DFT results

Pb₂SrBaSb₂O (space group #44) was studied in DFT (PBEsol) (remark: doubtful: the cell and its end members may not have kept one structure), where its ΔE_mix vs. I4mm BaSr₃Sb₂O and I4mm BaPb₃Sb₂O equals -40.15 meV/atom.

BaSr2PbSb2O (space group I4mm) was studied in DFT-LDA (remark: doubtful: the cell and its end members may not have kept one structure), where its ΔE_mix vs. I4mm BaSr₃Sb₂O and I4mm BaPb₃Sb₂O equals -40.55 meV/atom.